Q: What does r2SCAN+rVV10 give for a cobalt disilicide (110)/magnesium telluride (112̄0) junction?
A: The shortest nearest-neighbour distance across the interface is 2.54 Å and the dipole-induced potential shift at the interface is 0.346 eV.